Gd2CoIr5Pt4 intermetallic (Immm) was studied in GGA-PBEsol, where its GdIr3Pt2–GdCo3Pt2 mixing energy (P6/mmm endmembers as reference) equals -9.771 meV per atom, its Voigt-Reuss-Hill Poisson ratio ν_VRH equals 0.316, its longitudinal wave velocity of the polycrystalline aggregate equals 4.513 km s⁻¹, its polycrystalline shear wave velocity equals 2.342 km s⁻¹ and its Θ_D (elastic) equals 304.3 K.